We ran transition-state theory on r2SCAN+rVV10 on the etch step (*O)2SiF2 + HF(g) + HF(g) → (*O)SiF3 + *OH + HF(g) (HF breaking the Si-O back bond, with a second HF as the proton's relay; once the site has reacted with 1 HF) on α-quartz SiO2(10-10) with 7.6 × 10¹⁴ vicinal silanols cm⁻² (A_cell = 1.31 nm²) (remark: this method missed its lab check on barriers; a higher saddle may lie on the way) and found that its log10 of the rate constant of crossing the barrier in s⁻¹ (from the adsorbed state, 25 °C) is -14.7, its log10 of the rate constant of crossing the barrier in s⁻¹ (from the adsorbed state, 250 °C) is -3.8 and its log10 of the rate constant of crossing the barrier in s⁻¹ (from the adsorbed state, 600 °C) is 1.9.